Q: What does TASK give for a Ga vacancy near the interface of HfO2 on GaAs(110) (3.3 Å into the GaAs from interface 2, the lower (110) face of GaAs against HfO2, at a site bonded to 4 As) (remark: one site in one model; the defect moves or rebonds away from this site; the same calculation in HSE06 missed its lab check)?
A: The thermodynamic charge-state transition energy (+1/-2) from the valence band top of GaAs is 0.25 eV.

Task: estimate the HSE06 on r²SCAN geometries result for an In atom (with a share of the trapped electrons; neighbours O at 2.10, 2.18 and 2.40 Å; H at 2.11 Å; nearest metal In at 2.82 Å; 1.4 Å from the defect) at an O vacancy with one H 2.6 Å away (charge -1; as H on metal; the missing O was bonded to 2 In and 1 Ga; the metals nearest to the vacant site are In at 1.4 Å, In at 1.9 Å, Ga at 2.2 Å, In at 3.4 Å and In at 3.4 Å) in non-crystalline In-Ga oxide of metal composition In:Ga = 2:1 (remark: such values missed their lab check, which had only other elements; a learned potential made the glass; metals trap two of the electrons, and in HSE06 such forms are almost never as stable as charge +1).
Answer: C_Q(¹¹⁵In) -370 MHz and asymmetry parameter of the nuclear quadrupole interaction 0.52

Task: estimate the DFT-HSE06 result for interstitial oxygen near the interface between amorphous HfO2 and the underlying amorphous Al2O3 (0.9 Å inside a-Al2O3 from interface 2, coordinated by 2 O (q = +2) or by 2 Al and 2 Hf (q = -2)) (remark: one site in one model; the defect moves or rebonds away from this site; not converged with the cell's size; this method missed its lab check; includes rebonding).
Answer: ΔQ between the relaxed geometries of charge states 0 and -2 9.0 amu^½ Å

Q: What does rev-vdW-DF2 give for the elementary step CHCHCCH* + * → C2H2* + CHC* on Al-terminated NiAl(100) (remark: this method missed its lab check)?
A: The activation barrier relative to the adsorbed reactant is 1.64 eV.

Q: What does PBEsol on r²SCAN geometries give for a Ga atom occupying an Au lattice site in Al2Au [Fm-3m] (rich limits from the elemental reference phases or the onset of spontaneous vacancy formation, neglecting secondary compound phases) (remark: not checked against measurements)?
A: The solution energy of Ga under Au-rich conditions, relative to bulk Ga is 1.41 eV and the solution energy of Ga under Al-rich conditions, relative to bulk Ga is 0.05 eV.

Q: What does DD-r²SCAN give for the complex formed by an Y atom occupying an Al lattice site and a Ti atom occupying an Al lattice site in wurtzite AlN [P63mc] (ground-state configuration in each charge state) (remark: not checked against measurements)?
A: The minimum eigenvalue of the elastic dipole tensor P(q = +1), electron chemical potential at the VBM (positive for a defect that expands the host) is 20.1 eV, the intermediate principal double-force moment of the defect (elastic dipole, positive = expansive), charge +1, Fermi level at the top of the valence band is 20.3 eV and the largest eigenvalue of the defect force-dipole tensor at charge +1, with the Fermi level at the valence band edge (positive when the defect expands the lattice) is 21.7 eV.

Task: estimate the RPBE//r²SCAN+rVV10 result for the removal of one surface atom as ZrI(g) on initially bare ZrN(100), after adsorbing 7.2 I per nm² (0.84 nm² cell) (remark: not checked against measurements; an upper bound).
Answer: E_rem, lowest value among the sites found, any ligands sourced from the surface 5.78 eV

Q: What does PBE0-D3(BJ) on r²SCAN+rVV10 geometries give for the reaction Y-O + NH3 → Y-NH2 + H-O of one molecule with one Y-O bond in amorphous Y2O3 (at one 2.44 Å bond picked as typical, with the attacked Y bonded to 6 O, and the leaving O to 4 Y at angles of 100°, 106° and 142° to the bond) (remark: a learned potential made the glass)?
A: The calculated band gap at Γ of the host cell before the molecule is added is 5.95 eV and the calculated Γ-point electronic gap of the cell in the initial state (molecule in place, not yet reacted) is 6.12 eV.

Task: estimate the DFT-r2SCAN result for Ru substituting for Ni at the coincidence interface of NiAl(110) with O-terminated α-quartz SiO2(0001) (most stable site, one solute atom per 1.74 nm², matched at 15:8 surface cells, rotated by 30°, SiO2 strained by 2.9% and 0.8%) (remark: an idealized interface, with no sites tried inside the SiO2; the partner has distorted).
Answer: distance between the ruthenium solute and its closest aluminum neighbor 2.41 Å, distance between the ruthenium solute and its closest nickel neighbor 2.79 Å, net Bader charge of the Ru solute -3.42 e and Ru solute Voronoi volume 13.0 Å³

Task: estimate the HSE06 on r²SCAN geometries result for an O atom (bonded to 1 In and 3 Ga; 3.99 Å from the defect) at interstitial H (charge -1; as a hydroxyl; nearest metals Zn at 2.4 Å, Ga at 2.5 Å, Zn at 2.6 Å, Ga at 2.6 Å and In at 3.1 Å) in amorphous mixed oxide of indium, gallium and zinc in the atomic proportions 1:4:1 (remark: such values missed their lab check; a learned potential made the glass; metals trap two of the electrons, and in HSE06 such forms are almost never as stable as charge +1; includes a lasting rearrangement of the glass).
Answer: ¹⁷O quadrupolar coupling constant C_Q -2.44 MHz

Task: estimate the DFT-PBEsol result for a coherent, periodic multilayer of rock-salt-type MgO and ZnO with layers parallel to (111) (period of 2 + 1 cation planes, relaxed to zero stress, P-3m1, pseudocubic frame with a ≤ b ≤ c) (remark: not checked against measurements).
Answer: cell length a 4.230 Å, unit-cell dimension b 4.230 Å, c lattice parameter 4.230 Å, volume per formula unit 18.92 Å³ and maximum lattice angle deviation from 90° 0.2 deg

Q: What does HSE06 on r²SCAN geometries give for a Zn atom (bonded to 4 O at 1.93 to 2.11 Å) in non-crystalline In-Zn oxide of metal composition In:Zn = 5:1 (pristine, quenched model 5) (remark: such values missed their lab check; a learned potential made the glass)?
A: The C_Q (e²qQ/h) of ⁶⁷Zn is 14.0 MHz.

Q: What does DD-RSH-CAM give for N on O's site in ZrSiO4 [I41/amd]?
A: The minimum N–O interatomic distance in charge state +5 is 1.16 Å, the N displacement from the ideal lattice site, charge state +5 is 1.72 Å, the minimum N–O interatomic distance in charge state +4 is 1.13 Å, the N displacement from the ideal lattice site, charge state +4 is 1.31 Å, the minimum N–Si interatomic distance in charge state 0 is 1.72 Å and the N displacement from the ideal lattice site, charge state 0 is 0.01 Å.

Q: What does DFT-HSE06 give for an O vacancy with added 2 H near the interface of SiO2 on Si(001) (model 2) (in the amorphous SiO2, 5.2 Å away from interface 1) (remark: one site in one model; shallow levels aren't counted)?
A: The Fermi-level-independent charge state within the band gap of Si is 0.00 e.

Task: estimate the DD-RSH-CAM result for a K atom occupying a Ca lattice site in fluorite CaF2 (remark: this method missed its lab check on levels).
Answer: free-to-bound emission linewidth at 300 K (electron capture in charge state 0) 1.20 eV

Q: What does r²SCAN with HSE06 band edges give for a Se atom occupying a N lattice site in Si2CN4 [Aea2] (site 8b, first coordination shell 1 × C, average site–C distance 1.21 Å) (remark: this method missed its lab check)?
A: The highest stable charge state is 1 e and the lowest stable charge state q is -1 e.

Q: What does PBEsol on r²SCAN geometries give for Sn diffusion via vacancies in NbB2 [P6/mmm] (Nb-site substitutional–vacancy pair, vacancy also on the Nb site) (remark: not checked against measurements)?
A: The vacancy–solute binding energy, positive for attraction is 0.41 eV.

Q: What does PBEsol on rescaled r²SCAN geometries give for an unsupported nanowire of diameter 0.65 nm with its axis along [2-1-10], made of VSi2 [P6222] (12-atom V4Si8 repeat unit, axial transport at 300 K) (remark: not checked against measurements; partly reconstructed from the ideal cut; functionals differ widely on its moments)?
A: The ballistic conductance at -0.2 eV relative to the Fermi level is 2.09 G₀, the ballistic conductance at +0.1 eV relative to the Fermi level is 2.37 G₀ and the ballistic conductance at +0.2 eV relative to the Fermi level is 2.04 G₀.

Task: estimate the r²SCAN ΔSCF on r²SCAN+rVV10 geometries result for a Cl atom (bonded to Al; one of 2 alike) of intact adsorbed AlCl3 on bare Si0.5Ge0.5(100), with buckled dimers (p(2×2)) (coverage 0.82 per nm²) (remark: its lab check passed, but had no case like this; one random arrangement of the alloy).
Answer: Cl 2p3/2 core ionization energy (relative to the vacuum level of the surface with no adsorbate, calibrated using one experimental peak) 203.91 eV

Q: What does ωB97M-V//r²SCAN+rVV10 give for the reaction Sr* + 2 F* + 2 NH3(g) → Sr vacancy + Sr(NH2)2(g) + 2 HF(g) at a top Sr atom (originally bonded to 7 F) on SrF2 (111) (cell area 1.29 nm²) (remark: r2SCAN+rVV10 missed its lab check on which materials etch)?
A: The overall reaction energy, normalized per atom removed is 10.19 eV.

Task: estimate the DFT-r2SCAN result for interstitial H in non-crystalline In-Al oxide of metal ratio In:Al = 2:1 (q = -1, hydroxyl with O–Al = 1.82 Å and O–In = 2.16 Å, next O at 1.44 Å from H) (remark: a learned potential made the glass; this method's wavenumbers just missed their lab check).
Answer: ω(O-H), harmonic stretch 2773 1/cm, length of the O–H bond 1.009 Å and net atomic charge of H from Bader analysis 0.64 e

Q: What does DFT-HSE06 give for Zr on Hf's site next to interstitial Cu in monoclinic HfO2 [P21/c] (charge +2, spin 1/2, about C1 symmetry, nucleus: Cu with 4 O at 1.90 to 1.91 Å and 2 Hf at 2.55 Å, part of the defect and with the most spin) (remark: transition-metal guests' couplings missed their lab check; much of the isotropic part may be the PAW potential's error; the orbital term is left out, and may be large)?
A: The ⁶³Cu isotropic hyperfine constant is -375 MHz.

Q: What does HSE06 on r²SCAN geometries give for a Ga atom (bonded to 4 O at 1.82 to 1.90 Å) (the higher in coupling of 2 such) in non-crystalline Ga2O3 (pristine, quenched model 8) (remark: such values missed their lab check; a learned potential made the glass)?
A: The quadrupole interaction constant C_Q of the ⁷¹Ga nucleus is 19.4 MHz.

Q: What does optB88-vdW//rev-vdW-DF2 give for the reaction Si3H8* → SiH3SiHSiH3* + H* on Ru/Si-terminated CsCl-type RuSi(110) precovered with 12.3 O per nm² (0.97 nm² cell) (remark: not checked against measurements; the surface itself rearranges; the layer rearranges into a lower form than its reference; an adsorbed state may be short-lived; it may split as it lands; the layer has a lower arrangement that the search missed; the search may have missed a lower arrangement of the layer; may include a further rebuilding of the surface)?
A: The reaction energy with each species adsorbed separately is -0.23 eV.

Task: estimate the optB88-vdW//rev-vdW-DF2 result for the reaction SiH(CH3)3* → Si(CH3)3* + H* on Mo(110) precovered with 10.7 O per nm² (1.12 nm² cell) (remark: the same calculation in rev-vdW-DF2 missed its lab check on clean surfaces' barriers; the layer has a lower arrangement that the search missed; the barrier may be too high, as the path starts above the reactants' lowest state; the saddle has no imaginary mode on a rigid slab; the clean surface's value is doubtful; it binds differently on the clean surface).
Answer: difference in gas-referenced transition-state energy between the covered and clean surfaces (covered − clean) -0.07 eV

Q: What does r²SCAN on HSE06 geometries give for As on Ga's site next to B on Ga's site in zinc-blende GaAs [F-43m] (charge +1, spin 1/2, about Cs symmetry, nucleus: Ga with 4 As at 2.45 to 2.46 Å, 10.52 Å from the atom with the most spin) (remark: the isotropic part lacks core polarization; in a test radical the isotropic part was over 25% off the all-electron value)?
A: The gallium-69 contact hyperfine constant is 49.4 MHz and the Ga-69 dipolar hyperfine constant A_dip (A∥ = A_iso + 2A_dip) is 2.21 MHz.

Task: estimate the r²SCAN+rVV10 result for a short-circuited TiN(111)/Al0.67Sc0.33N(0001)/TiN(111) capacitor with a wurtzite film and Ti-terminated electrodes (8 cation planes thick, ordered alloy with zigzag chains of the rarer cation, rock-salt TiN strained to fit the film, abrupt single-domain model, with Pt in place of the metal of the electrode's first plane at its top interface, polarized away from the top interface, at the interface that the polarization points toward) (remark: not checked against measurements; the electrode is strained by up to 5.6%; an electrode reconstructed).
Answer: areal density of Sc(film)–Ti(electrode) contacts 25.3 per nm², minimum distance between Sc in the film and Ti in the electrode 2.79 Å, average Sc(film)–Ti(electrode) bond length 3.69 Å, areal density of Al(film)–Ti(electrode) contacts 21.7 per nm², minimum distance between Al in the film and Ti in the electrode 2.99 Å and average Al(film)–Ti(electrode) bond length 3.01 Å

Task: estimate the HSE06 ΔSCF result for an added Cl atom (bonded to 1 O at 1.62 Å and 1 Ga at 2.40 Å with an angle of 94°; 1.2 Å into the amorphous Al2SiO5 from the interface at the Ga face (0001) of GaN) at a Ga dangling bond (backed by three N) with added Cl (charge +2; at the interface at the Ga face (0001) of GaN) in a stack of Al2SiO5 film on the GaN(0001) substrate (remark: atoms' shifts narrowly missed their lab check; one small model of the interface; includes a wider rearrangement of the stack; atoms move off their sites).
Answer: Cl 2p3/2 core-level energy below the GaN valence band maximum, with one-point calibration to experiment 200.17 eV

Q: What does DFT-HSE06 give for an Al atom occupying a Mg lattice site in ordered Mg0.75Cd0.25Te [P-43m] (ordered alloy)?
A: The minimum Al–Te interatomic distance in charge state +1 is 2.64 Å and the Al displacement from the ideal lattice site, charge state +1 is 0.01 Å.

Q: What does r²SCAN+rVV10//rev-vdW-DF2 give for the reaction C2H5* → CH3* + CH2* on Al/Cu-terminated θ-CuAl2(101) (remark: the same calculation in rev-vdW-DF2 missed its lab check)?
A: The activation barrier relative to the adsorbed reactant is 2.06 eV.

Task: estimate the DFT-r2SCAN result for an O atom (bonded to 1 In and 2 Zn; to 2 In and 1 Zn without the defect; 3.67 Å from the defect) at interstitial H (charge -1; as a hydroxyl; nearest metals In at 2.5 Å, Zn at 2.5 Å, Zn at 2.6 Å, Zn at 2.6 Å and Zn at 2.7 Å) in amorphous In-Zn oxide (In:Zn = 1:3) (remark: not checked against measurements; a learned potential made the glass; it may ionize in a larger cell; metals trap two of the electrons, and in HSE06 such forms are almost never as stable as charge +1; includes a lasting rearrangement of the glass; without the cell's charged background, about 0.2 eV higher per unit of positive charge; with the core hole its sign may differ).
Answer: initial-state O 1s core-level binding energy shift relative to the O average in the defect-free film -0.59 eV and initial-state O 1s core-level shift (CLS) from the same atom's binding energy in the pristine structure -0.42 eV

Q: What does DFT-r2SCAN give for Na replacing Zn at a mixed edge–screw threading dislocation with an a+c Burgers vector in ZnO [P63mc] (Burgers vector b = 1/3⟨11-23⟩, ξ ∥ [0001], glide plane (1-100), most stable core structure found, defect spacing of 10.4 Å along the dislocation line)?
A: The d_min(Na–X) in bulk, X = any neighboring atom, charge state -1 is 2.19 Å and the net charge on the sodium atom from Löwdin population analysis, for the bulk defect with total charge -1 is 0.68 e.